First-principles data

[PBEsol] Al (aluminium) (Fm-3m, cubic), substitutional Os on the Al site at the 1/2⟨110⟩ edge dislocation, dislocation with b = 1/2⟨110⟩ lying along ⟨112⟩ in the (111) slip plane, defect–image distance 9.8 Å along the line: d_NN(Os) in the bulk = 2.75 angstrom, Löwdin charge of Os in the bulk = 0.17 e